Calculated properties

In2AlSb3 (space group I-4m2, no. 119), under biaxial strain of +0.5% in the (001) plane
functional: DFT (r2SCAN)
strain normal to the (001) plane: -0.525 %

WGeSi (space group I4mm, no. 107), under biaxial strain of +1.5% in the (001) plane
functional: DFT (PBE)
strain normal to the (001) plane: -0.606 %

ordered Hf0.5Zr0.5N (space group P4/nmm, no. 129), under biaxial strain of -2% in the (001) plane
functional: DFT (PBE)
strain normal to the (001) plane: 0.812 %

tetragonal SiS2 (space group I-42d, no. 122), under biaxial strain of +0.8% in the (001) plane
functional: DFT (PBE)
strain normal to the (001) plane: -0.770 %

Pb2HfSnO6 (space group P4mm), +0.5% biaxial strain in the (001) plane
functional: DFT (PBEsol)
strain normal to the (001) plane: -0.374 %

Sr2HfSnO6 (space group I4/m), +3% biaxial strain in the (001) plane
functional: DFT (PBEsol)
strain normal to the (001) plane: -1.611 %

TaSbV2O10 (space group P4, no. 75), under biaxial strain of -0.8% in the (001) plane
functional: DFT (PBEsol)
strain normal to the (001) plane: 0.139 %

Li2PtF6 (space group P42/mnm, no. 136), under biaxial strain of +1% in the (001) plane
functional: DFT (PBEsol)
strain normal to the (001) plane: -0.586 %

Sr2MnS4 (space group I4/mmm, no. 139), under biaxial strain of +2.4% in the (001) plane
functional: DFT (PBEsol)
strain normal to the (001) plane: -1.613 %

La2NiIn5Ga5 (space group I-4m2, no. 119), under biaxial strain of -1.6% in the (001) plane
functional: DFT (PBE)
strain normal to the (001) plane: 1.340 %

GePbCSn (space group P-4m2, no. 115), under biaxial strain of -2.4% in the (001) plane
functional: DFT (PBE)
strain normal to the (001) plane: 2.879 %

Ru2Co2Cu3Al7 (space group P4mm), +0.8% biaxial strain in the (001) plane
functional: DFT (PBE)
strain normal to the (001) plane: -0.971 %

Ba2TiSnO6 (space group P4/mmm, no. 123), under biaxial strain of -1% in the (001) plane
functional: DFT (r2SCAN)
strain normal to the (001) plane: 0.692 %

Be12V (space group I4/mmm, no. 139), under biaxial strain of +0.5% in the (001) plane
functional: DFT (PBEsol)
strain normal to the (001) plane: -0.133 %

Co4FePt3 (space group I4/mmm), +3% biaxial strain in the (001) plane
functional: DFT (PBEsol)
strain normal to the (001) plane: -3.646 %

SrPbRu2O6 (space group I-42m, no. 121), under biaxial strain of -0.5% in the (001) plane
functional: DFT (PBE)
strain normal to the (001) plane: 0.465 %

CPb3 (space group P-4m2, no. 115), under biaxial strain of +2% in the (001) plane
functional: DFT (PBEsol)
strain normal to the (001) plane: -1.586 %

LiCr2InF8 (space group I422, no. 97), under biaxial strain of -2.4% in the (001) plane
functional: DFT (PBE)
strain normal to the (001) plane: 1.241 %

Re2MoO9 (space group P4/mmm, no. 123), under biaxial strain of +2.4% in the (001) plane
functional: DFT (PBE)
strain normal to the (001) plane: -0.372 %

Tl2MnGeTe4 (space group I-42m, no. 121), under biaxial strain of -1.2% in the (001) plane
functional: DFT (PBEsol)
strain normal to the (001) plane: 0.823 %

NbBi (space group I41md, no. 109), under biaxial strain of +0.8% in the (001) plane
functional: DFT (PBE)
strain normal to the (001) plane: -0.858 %

BaCaRuO4 (space group I4mm, no. 107), under biaxial strain of -3% in the (001) plane
functional: DFT (PBEsol)
strain normal to the (001) plane: 1.950 %

BaSrHf2O6 (space group P4/mmm, no. 123), under biaxial strain of -0.8% in the (001) plane
functional: DFT (PBE)
strain normal to the (001) plane: 0.389 %

Ba2MnCdO4 (space group P4/mmm, no. 123), under biaxial strain of +1.2% in the (001) plane
functional: DFT (PBEsol)
strain normal to the (001) plane: -1.039 %